Simulation summary

Within r2SCAN, monoclinic RhKSeS (space group #12) is found to have a V/N of 21.6 Å³ per atom. Within PBEsol, a (010)-oriented surface of orthorhombic InNiMg (space group #62) (8.6 Å film) is found to have a density of states N(E) averaged over approximately E_F ± 0.2 eV of 0.536 states/eV per atom. A (100)-oriented surface of orthorhombic AlGaN2 (space group #29) (13.6 Å film) was studied in TPSS, where its electron affinity χ equals 3.31 eV. Within PBE0, substitutional vanadium on the Zr site in tetragonal zirconium germanate (space group #88) (1 in 8) is found to have a calculated largest gap near E_F of 3.969 eV, a calculated occupied-unoccupied gap of 3.969 eV, a cell spin magnetic moment of 1 μ_B and a max. atomic spin moment m_s of 0.964 μ_B.